Computed values

Task: estimate the r²SCAN result for ordered CdS₀.₇₅Te₀.₂₅ (Pmm2, No. 25).
Answer: volume per atom 27.6 Å3/atom

Task: estimate the PBE result for a Hf-on-Ti substitution (HfTi) in LiTiO₂ (I4₁/amd, No. 141) (1 of 8 replaced).
Answer: D(E) averaged from about 0.4 eV below to about 0.4 eV above EF 0.311 states/eV per atom

Task: estimate the PBEsol result for In2GaAlP4 (Cm).
Answer: bulk modulus B 76 GPa

Task: estimate the rev-vdW-DF2 result for a B substitutional (BC) in rhombohedral graphite (carbon) (R-3m, No. 166) (x_B = 12.5%).
Answer: unit cell dimension a 2.520 angstrom, lattice constant c 9.559 angstrom, ⟨dNN⟩ (dopant site, 3-fold coordination) 1.498 angstrom and lattice volume change on a per-atom basis 0.939 %

Task: estimate the revTPSS result for BaSrTiVO₆ (Pmmm, No. 47) (remark: doubtful: it includes the strain energy of another functional's geometry).
Answer: formation enthalpy -2.96 eV atom⁻¹

Q: What does PBE+D3(BJ) give for SnPtS₄ (P2/m, No. 10)?
A: The volume per atom is 20.0 Å3/atom.

Q: What does PBE give for Sn2GeSiO8 (C2/m)?
A: The directional harmonic mean hole mass ⟨1/mh*⟩⁻¹ is 1.442 m₀.

Task: estimate the PBEsol result for a (101) slab of tetragonal tungsten disilicide (thickness t = 9.0 Å).
Answer: D(E) averaged from about 0.2 eV below to about 0.2 eV above EF 0.452 states/eV per atom

Q: What does PBE give for the (111) surface of In (Fm-3m) (10.7 Å film)?
A: The vacuum work function is 3.72 eV.
In experiments on In (I4/mmm), the work function is 4.2 eV.

Q: What does revTPSS give for AsPV₂O₈ (Amm2, No. 38) (remark: doubtful: it includes the strain energy of another functional's geometry)?
A: The formation enthalpy is -1.91 eV atom⁻¹.

Task: estimate the vdW-DF-C09 result for a P-on-S substitution (P(S)) (site 3 of 4) in MoVS₄ (P-3m1, No. 164) (x_P = 4.17%).
Answer: D(E) averaged from about 0.4 eV below to about 0.4 eV above EF 0.345 states/eV per atom, spin polarization near the Fermi level -5.96 %, net spin magnetisation per cell 3.821 Bohr magnetons and maximum spin magnetic moment on a single atom 0.623 Bohr magnetons

Q: What does r²SCAN give for a slab cut parallel to the (10-10) plane of diniobium carbide (with a thickness of about 11 Å)?
A: The D(E) averaged from about 0.2 eV below to about 0.2 eV above EF is 0.565 states/eV per atom.